{"compound": "an O vacancy with added H near the interface of amorphous ZrO2 on amorphous Al2O3", "system": "1.9 Å into the amorphous Al2O3 from interface 1", "method": "r²SCAN", "remark": "one site in one model; a lower structure may be missing; the passivant doesn't stay bonded at the defect; includes a wider rearrangement of the stack; not checked against measurements", "binding energy (positive if bound) relative to interstitial H 4.7 Å into the amorphous Al2O3 (Fermi level at the VBM of amorphous ZrO2) [eV]": -0.10, "binding energy (positive if bound) relative to interstitial H 4.7 Å into the amorphous Al2O3 (Fermi level at mid-gap of amorphous ZrO2) [eV]": -0.10}